Formula	Case	Method	Remark	Quadrupole coupling C_Q of ⁷¹Ga [MHz]	Field-gradient asymmetry η
low-density amorphous structure of InGaZnO4 at 5.53 grams per cubic centimetre	Ga atom (bonded to 4 O; 2.39 Å from the defect) at interstitial H (charge -1; as a hydroxyl; nearest metals Ga at 2.4 Å, In at 2.6 Å, In at 2.8 Å, Ga at 2.8 Å and In at 2.8 Å)	DFT (r2SCAN)	such values missed their lab check; a learned potential made the glass; the structure isn't a minimum in HSE06; metals trap two of the electrons, and in HSE06 such forms are almost never as stable as charge +1; includes a lasting rearrangement of the glass	8.1	0.30